First-principles data

Within r2SCAN+rVV10, an O atom (in H2HfO2; bonded to H and Hf, and to Hf of the surface) of the adsorbed product of the step O-H* + O-Hf(OH)3* → (O)2Hf(OH)2* + H2O (earlier: HfCl4 binds at O-H and loses Cl as HCl, then H2O replaces the grafted group's Cl with OH, releasing HCl (three times)) on hydroxylated monoclinic HfO2 (-111) facet with 2.3 terminal OH and 2.3 μ-OH groups per nm² (coverage 0.76 per nm²) (remark: the product may have lower forms) is found to have a bonded O–H distance of 0.97 Å, a bonded O–Hf distance of 2.04 Å, an oxygen–hafnium bond distance to the surface of 2.30 Å and a vertical distance above the highest heavy atom of the adsorbate-free surface of 0.6 Å.
Within r2SCAN+rVV10, a surface O atom (bonded to H, and to Si of the adsorbate; accepting an H bond from O, donating an H bond to O; 0.9 Å above the adsorbate-free surface's top heavy atom) beside reacted SiH2 (turned into H3OSi (with OH from the slab, on Si)) on (101)-oriented α-cristobalite SiO2 with a single-silanol surface concentration of 4.9 × 10¹⁴ cm⁻² (coverage 0.61 per nm²) (remark: other products may be lower) is found to have a bonded O–H distance of 0.97 Å, a substrate–adsorbate bond distance d(O–Si) of 1.66 Å, a length of the hydrogen bond donated to oxygen, measured between H and the acceptor of 1.87 Å and a H···A hydrogen-bond length (accepted from O) of 1.78 Å.
Within r2SCAN+rVV10, an O atom (bonded to H and C) of intact adsorbed CF3COOH on hydroxylated α-Al2O3 (0001) facet with bridge-bonded OH at a surface concentration of 15.3/nm² (coverage 0.73 per nm²) (remark: partly dissociated, with a bond stretched by over 18%) is found to have a bonded O–H distance of 1.19 Å, a bonded O–C distance of 1.28 Å and a vertical distance above the highest heavy atom of the adsorbate-free surface of 2.3 Å.